Computed values

compound, case, functional, remark, thermodynamic energy threshold E_thr at 0 K [eV]
gas-phase dissociative ionization e⁻ + SiH2(NHMe2) → SiH2⁺ + HNMe2 + 2 e⁻, -, B2GP-PLYP-D3(BJ)//ωB97X-D3(BJ), not checked against measurements, 10.32
the gas-phase ion-pair formation e⁻ + Zn(NMe2) → Zn⁺ + NMe2⁻ + e⁻, -, B2GP-PLYP-D3(BJ)//ωB97X-D3(BJ), not checked against measurements, 9.25
the gas-phase dissociative electron attachment e⁻ + IrCp(C4H6) → Ir(C4H6)⁻ + Cp, ligand: butadiene, PBE0-D3(BJ)//ωB97X-D3(BJ), not checked against measurements, 4.38
gas-phase dissociative electron attachment e⁻ + Mo(NtBu)2(NH2) → Mo(NtBu)(NH2)⁻ + NtBu, -, r²SCAN-D4//ωB97X-D3(BJ), not checked against measurements, 4.18
reaction TiF₄(OH₂)(g) + e⁻ → TiF₄(g) + H₂O⁺(g) + 2e⁻, -, r²SCAN-D4//ωB97X-D3(BJ), not checked against measurements, 12.85
gas-phase ion-pair formation e⁻ + Mo(CO)5(CNMe) → Mo(CO)5⁺ + CNMe⁻ (as loosely held pieces) + e⁻, CNMe: methyl isocyanide, r²SCAN-D4//ωB97X-D3(BJ), not checked against measurements, 10.50
gas-phase dissociative attachment (e + SiH₂(AsH₃) → AsH₃ + SiH₂⁻), -, PBE0-D3(BJ)//ωB97X-D3(BJ), not checked against measurements, -0.26
the gas-phase dissociative electron attachment e⁻ + Te(NMe2)(OH) → Te(OH) + NMe2⁻, -, CCSD(T)//ωB97X-D3(BJ), not checked against measurements, 1.53
the gas-phase dissociative electron attachment e⁻ + n-C3F7 → C2F4 + CF3⁻, parent molecule: heptafluoropropyl radical, PBE0-D3(BJ)//ωB97X-D3(BJ), not checked against measurements, 0.22
the gas-phase dissociative electron attachment e⁻ + H2S2 → HSS + H⁻, parent molecule: disulfane, ωB97M-V//ωB97X-D3(BJ), not checked against measurements, 2.35
the gas-phase dissociative electron attachment e⁻ + GeCl2(NH2) → GeCl(NH2) + Cl⁻, -, r²SCAN-D4//ωB97X-D3(BJ), not checked against measurements, -1.43
the gas-phase dissociative ionization e⁻ + SrMe2 → SrMe⁺ + CH3 + 2 e⁻, -, B2GP-PLYP-D3(BJ)//ωB97X-D3(BJ), not checked against measurements, 7.03
gas-phase ion-pair formation e⁻ + AlMe2(OH) → AlMe2⁺ + OH⁻ + e⁻, -, CCSD(T)//ωB97X-D3(BJ), not checked against measurements, 10.05
gas-phase dissociative attachment (e + HfCl₃(NSi₂H₆) → NSi₂H₆ + HfCl₃⁻), -, r²SCAN-D4//ωB97X-D3(BJ), not checked against measurements, 3.70
reaction SO₂Br(g) + e⁻ → SO₂⁻(g) + Br(g), -, B2GP-PLYP-D3(BJ)//ωB97X-D3(BJ), not checked against measurements, -1.19
gas-phase dissociative ionization e⁻ + GeMe3(SiH3) → GeMe2(SiH3)⁺ + CH3 + 2 e⁻, -, B2GP-PLYP-D3(BJ)//ωB97X-D3(BJ), not checked against measurements, 9.71
gas-phase ion-pair formation e⁻ + GaH2(OSiMe3) → GaH2⁺ + OSiMe3⁻ + e⁻, -, B2GP-PLYP-D3(BJ)//ωB97X-D3(BJ), not checked against measurements, 8.89
gas-phase dissociative ionization e⁻ + Rh(acac)(C2H4)2 → Rh(C2H4)2 + acac⁺ (rearranged) + 2 e⁻, acac: acetylacetonato, B2GP-PLYP-D3(BJ)//ωB97X-D3(BJ), not checked against measurements, 12.28
the gas-phase dissociative electron attachment e⁻ + Hacac → acac + H⁻, "parent molecule: acetylacetone (enol), acac: the neutral radical of the acetylacetonato ligand", CCSD(T)//ωB97X-D3(BJ), not checked against measurements, 3.33
the gas-phase dissociative ionization e⁻ + CoFCl → CoCl⁺ + F + 2 e⁻, -, B2GP-PLYP-D3(BJ)//ωB97X-D3(BJ), not checked against measurements, 13.74
the gas-phase dissociative electron attachment e⁻ + NbO(OMe)3 → Nb(OMe)3 + O⁻, -, ωB97M-V//ωB97X-D3(BJ), not checked against measurements, 6.03
the gas-phase dissociative ionization e⁻ + GeF2(OH)2 → GeF(OH)2⁺ + F + 2 e⁻, -, CCSD(T)//ωB97X-D3(BJ), not checked against measurements, 13.90
gas-phase dissociative electron attachment e⁻ + ZnMe(OiPr) → ZnMe⁻ + OiPr, -, CCSD(T)//ωB97X-D3(BJ), not checked against measurements, 3.20
gas-phase dissociative ionization e⁻ + OSiMe3 → Si(O)Me2 + CH3⁺ + 2 e⁻, parent molecule: trimethylsiloxyl radical, B2GP-PLYP-D3(BJ)//ωB97X-D3(BJ), not checked against measurements, 10.71
gas-phase EI fragmentation CF₃CHF + e⁻ → [C₂HF₃]⁺ + F + 2e⁻, "parent molecule: 1,2,2,2-tetrafluoroethyl radical", CCSD(T)//ωB97X-D3(BJ), not checked against measurements, 12.93
gas-phase EI fragmentation SOCl + e⁻ → [SCl]⁺ + O + 2e⁻, -, r²SCAN-D4//ωB97X-D3(BJ), not checked against measurements, 14.48
gas-phase dissociative electron attachment e⁻ + Ta(NtBu)Br → TaBr + NtBu⁻, -, B2GP-PLYP-D3(BJ)//ωB97X-D3(BJ), "not checked against measurements; includes a large, rough spin-orbit shift; a ground state's spin is unsure; spin-contaminated", 6.13
the gas-phase dissociative electron attachment e⁻ + CuH → Cu + H⁻, -, r²SCAN-D4//ωB97X-D3(BJ), not checked against measurements, 2.12
gas-phase reaction e + SnH₂F₂ → SnHF₂ + H⁺ + 2e, -, CCSD(T)//ωB97X-D3(BJ), not checked against measurements, 16.74
gas-phase dissociative electron attachment e⁻ + SiMe2(iPr) → SiMe(iPr) + CH3⁻, -, CCSD(T)//ωB97X-D3(BJ), not checked against measurements, 2.62
gas-phase dissociative electron attachment e⁻ + 1-C4F8 → CF2CFCF2CF2⁻ + F, parent molecule: octafluoro-1-butene, r²SCAN-D4//ωB97X-D3(BJ), not checked against measurements, 3.45
gas-phase dissociative attachment (e + Ir(NH₂)₂ → NH₂ + Ir(NH₂)⁻), -, B2GP-PLYP-D3(BJ)//ωB97X-D3(BJ), not checked against measurements; spin-contaminated, 2.77